Simulation summary

bare TiN(100) versus amorphous Si3N4 with 4.3 NH2 and 4.3 NH per nm², initial uptake of tricarbonyl(1,3-cyclohexadiene)ruthenium after the inhibitor butanethiol (100 Pa; a layer with a one-molecule gap in each cell wherever it stays), precursor at 10 Pa by transition-state theory on optB88-vdW//r2SCAN+rVV10 (no better than guessing on published processes) (remark: r2SCAN+rVV10 missed its lab check on sticking probabilities; first steps on ideal surfaces, not a film's selectivity; one patch of a glass that a learned potential made; the slab has a lower form; this approach missed its lab check on selectivity; uptake on TiN(100) is rough) -> log₁₀ of the uptake selectivity ratio, TiN(100) over Si3N4, at 150 °C -16.5, log₁₀ of the uptake selectivity ratio, TiN(100) over Si3N4, at 250 °C -13.8, log₁₀ of the uptake selectivity ratio, TiN(100) over Si3N4, at 350 °C -11.9
low-density non-crystalline InGaZnO4 (mass density 5.24 g/cm³), O atom (bonded to 2 Ga and 1 Zn; 3.16 Å from the defect) at interstitial H (charge -1; as H on metal; nearest metals Zn at 1.7 Å, Zn at 1.8 Å, Zn at 2.9 Å, In at 3.0 Å and Ga at 3.6 Å) by r²SCAN (remark: not checked against measurements; a learned potential made the glass; usually not the lowest form at this charge; includes a lasting rearrangement of the glass; without the cell's charged background, about 0.2 eV higher per unit of positive charge; with the core hole its sign may differ) -> initial-state contribution to the O 1s binding energy shift from the average over O atoms in the defect-free film -0.01 eV, ΔEB(O 1s, initial state) with respect to the same site in the defect-free cell 0.28 eV